Computed values

Within r²SCAN, Al on Ge's site next to N on Ge's site in diamond-cubic Ge (space group Fd-3m) (at the measured lattice, charge -2, Cs symmetry, local vibrational mode: the 3rd highest of 5) (remark: the cell may be too small) is found to have an angular deviation from ⟨100⟩ of the motion of the aluminum atom in the defect of 11 deg.
the first-order saddle point on the gas-phase ligand-exchange pathway from SiF₄ + BBr₃ to SiBrF₃ + BBr₂F (singlet path) was studied in ωB97X-D3(BJ), where its imaginary-mode wavenumber (magnitude) equals 106 cm^-1 and its net charge of the first reactant fragment from Hirshfeld population analysis equals -0.01 e.
Within HISS, Si at the B position in zinc-blende boron nitride (net spin 0 μB at charge +1 and 1 μB at charge 0) (remark: one charge is never the lowest (negative U); from an extrapolated curve; such values missed their lab check) is found to have a relaxation energy in charge state 0, from the equilibrium geometry of charge state +1 of 0.69 eV and a Huang–Rhys factor in charge state 0, starting from the geometry of charge state +1 of 11.
Within BEEF-vdW + harmonic transition-state theory on rescaled rev-vdW-DF2 geometries and vibrations, Cl diffusion from a deeper to a shallower site at Si/Ti-terminated Ti₅Si₃(0001) (2.1 Cl atoms/nm², from its most stable site up to 2.15 Å deep to that on the surface) (remark: not checked against measurements; run without spin, though it may be magnetic) is found to have a log₁₀(k/s⁻¹) at 200 °C of -5.0, a log₁₀(k/s⁻¹) at 300 °C of -1.9 and a log₁₀(k/s⁻¹) at 400 °C of 0.3.
the first TS of HF₂⁻ cleaving the Si–Ge bond of Si(GeH₃)₂(OH)–GeH₃, a SiGe cluster, with NH₄⁺ present, in aqueous solution (3 further explicit waters, etchant at 1 mol/L, its parts already together, associative path; at this point: Si-F forms) was studied in ωB97M-V/SMD//B3LYP-D4, where its Wiberg bond order between the central Si and the leaving Ge equals 0.87, its intrinsic atomic orbital (IAO) charge on the Si center equals 0.73 e, its IAO atomic charge on the departing Ge atom equals 0.09 e and its Si-F WBO (bond being formed) equals 0.17.
substitutional B on a threefold-coordinated C site with three Si neighbors near the 4H-SiC/SiO₂ interface (polar faces) (1.0 Å into the 4H-SiC from interface 2, the C face, (000-1), of 4H-SiC against SiO2) was studied in HSE (remark: one site in one model; one charge is only metastable; this method missed its lab check), where its ε(-1/-2) − E_VBM, 4H-SiC equals 3.73 eV.
a regular O atom near the interface of amorphous Al2O3 on SnO(001) (6.1 Å into the amorphous Al2O3 from interface 2, total charge +1, reaction: O-H → H on another O, sought towards the channel's middle) was studied in HSE06+D3(BJ) + transition-state theory with a kT/h prefactor (remark: one path at one site in one model; not checked against measurements), where its log10(kf/s⁻¹) with zero-point energy correction at 125 °C equals 10.9, its log10(kf/s⁻¹) with zero-point energy correction at 400 °C equals 11.9, its log10 of the ZPE-corrected reverse rate constant in s⁻¹ at 125 °C equals 1.7 and its log10 of the ZPE-corrected reverse rate constant in s⁻¹ at 400 °C equals 6.5.
F-43m GaAs containing 3.4×10²⁰ cm⁻³ of Hg_Ga defects (1.56% of Ga sites) (periodic array of neutral dopants, at the undoped r2SCAN lattice, site symmetry -43m) was studied in r²SCAN (remark: not checked against measurements), where its interatomic distance from Hg averaged over its first nearest neighbors (1NN) equals 2.579 Å, its off-centre displacement of mercury equals 0.00 Å and its average nearest-neighbor distance of the replaced atom in the undoped crystal equals 2.454 Å.
Within r²SCAN, C on Si's site next to interstitial Cl in diamond cubic Si (space group Fd-3m) (net spin 0 μB at charge +1 and 1 μB at charge 0) (remark: from an extrapolated curve; such values missed their lab check) is found to have a relaxation energy in charge state 0, from the equilibrium geometry of charge state +1 of 0.11 eV and a Huang–Rhys factor in charge state 0, starting from the geometry of charge state +1 of 4.8.
A Ga atom (with a share of the trapped electrons; neighbours O at 1.85, 1.98 and 1.98 Å; nearest metal Ga at 2.53 Å; 1.54 Å from the defect) at an O vacancy with one H 2.0 Å away (charge -1; as H on metal; the missing O was bonded to 3 Ga; the metals nearest to the vacant site are Ga at 1.2 Å, Ga at 1.5 Å, Ga at 2.9 Å, Ga at 3.3 Å and Ga at 3.5 Å) in amorphous Ga-Zn oxide (Ga:Zn = 5:1) was studied in HSE06 on r2SCAN geometries (remark: such values missed their lab check; a learned potential made the glass; metals trap two of the electrons; includes a lasting rearrangement of the glass), where its C_Q (e²qQ/h) of ⁷¹Ga equals 28.1 MHz and its asymmetry parameter η of the electric field gradient tensor equals 0.67.
Within r2SCAN+rVV10, a shorted capacitor of polar (Pca21) Hf0.5Zr0.5O2 (001) between Ti-ended TiN(111) electrodes (8 cation planes thick, ordered alloy, rock-salt TiN strained to fit the film, abrupt single-domain model, polarization counted from cubic fluorite, with 1/2 O removed for each outermost cation at its top interface, at the bottom electrode) (remark: this method missed its lab check; includes any change in the interface's bonding) is found to have an electron barrier with polarization pointing away from the electrode minus that with it pointing toward the electrode of 0.57 eV and an effective charge-screening length l_eff of 0.053 Å.
Within r2SCAN+rVV10, monoclinic (P21/c) HfO2 with Y on 12.5% of the cation sites and compensating vacancies on 3.12% of the O sites (clamped to the polar phase's (001) plane at +2% biaxial strain, in its own lowest orientation, one quasi-random Hf28Y4O62 cell) is found to have an effective coordination number of Y of 6.5, an average bond distance of Y to its bonded neighbors of 2.270 Å, an effective coordination number of Hf of 6.5, an average bond distance of Hf to its bonded neighbors of 2.120 Å, an effective coordination number of O of 3.4 and an average bond distance of O to its bonded neighbors of 2.133 Å.
Be on Ga's site next to a vacancy of As in zinc-blende GaAs (space group F-43m) (net spin 1 μB at charge +1 and 0 μB at charge 0, in a metastable form at charge +1 and 0) was studied in HSE (remark: one charge is never the lowest (negative U); one vibration describes it poorly; from an extrapolated curve; such barriers missed their lab check, and real ones can be far lower), where its Eb (Marcus), hole capture, q = 0 equals 0.14 eV.
Within r²SCAN, Ag on Zn's site next to interstitial H in zinc-blende ZnS (space group F-43m) (in its lowest form at each charge) (remark: not checked against measurements) is found to have an algebraically smallest eigenvalue of Pij, the elastic dipole tensor, in the 0 charge state (positive if the crystal expands) of 6.7 eV, a middle principal value of the elastic dipole tensor Pij at q = 0 (positive = expands the crystal) of 7.9 eV and a P1 in the 0 charge state (elastic dipole principal values ordered P1 ≥ P2 ≥ P3, positive for dilatation of the crystal) of 7.9 eV.
O in an interstitial position neighboring Sc at the Si position in 4H-silicon carbide (4H polytype, charge +1, spin 1, on the quasi-cubic site of Si, about C1 symmetry) was studied in r2SCAN on HSE06 geometries (remark: such values missed their lab check; the ground state is unsure; not corrected for spin contamination), where its spin-spin contribution to the zero-field splitting D equals 1495 MHz and its spin-spin ZFS parameter abs(ESS) equals 408 MHz.
Within HSE06 ΔSCF on r2SCAN+rVV10 geometries, a surface O atom (bonded to H, and to Mo of the adsorbate; donating an H bond to O; 2.3 Å above the adsorbate-free surface's top heavy atom) beside reacted MoO2Cl2 (split into ClHMoO3 (with OH from the slab, with no bond to the surface) and Cl (on Zn)) on wurtzite ZnO(101̄0) hydroxylated to 3.0 terminal and 3.0 bridging OH plus 3.0 adsorbed H₂O per nm² (coverage 0.75 per nm²) (remark: its lab check passed, but had no case like this; other products may be lower; less sure, as electrons probably drifted into a level that the hole pulls down) is found to have a binding energy Eb of the oxygen 1s level with respect to the vacuum level of the surface without adsorbates (calibrated to one measured line) of 536.81 eV and a ΔEB(O 1s) relative to the substrate line of 1.86 eV.